compound; space group; method; remark; result
W(110)–ML PtTe₂ interface; -; r2SCAN+rVV10 with HSE06 band edges; "the sheet didn't stay whole; this method failed a lab check: a barrier's change between two contacts, against spectra"; "E_c − E_F at the interface 1.05 eV; E_F − E_v at the interface -0.395 eV"
BTa; No. 225; r2SCAN meta-GGA; -; enthalpy of formation -0.73 eV atom⁻¹
In₀.₂₅Ga₀.₇₅As₀.₇₅Sb₀.₂₅–Al₀.₅Ga₀.₅As₀.₄₃₇₅Sb₀.₅₆₂₅ heterointerface, pseudomorphic on InP(001); -; HSE06 with spin–orbit coupling; -; "conduction band offset E_c(Al₀.₅Ga₀.₅As₀.₄₃₇₅Sb₀.₅₆₂₅) − E_c(In₀.₂₅Ga₀.₇₅As₀.₇₅Sb₀.₂₅) 0.796 eV; valence band offset E_v(In₀.₂₅Ga₀.₇₅As₀.₇₅Sb₀.₂₅) − E_v(Al₀.₅Ga₀.₅As₀.₄₃₇₅Sb₀.₅₆₂₅) 0.0575 eV; calculated bandgap of In₀.₂₅Ga₀.₇₅As₀.₇₅Sb₀.₂₅ 0.534 eV; calculated bandgap of Al₀.₅Ga₀.₅As₀.₄₃₇₅Sb₀.₅₆₂₅ 1.39 eV"
orthorhombic LaScO₃(001)/cubic PbS(110); -; r2SCAN+rVV10 with HSE06 band edges; -; "valence band offset E_v(LaScO₃) − E_v(PbS) -2.26 eV; conduction band offset E_c(LaScO₃) − E_c(PbS) 3.14 eV"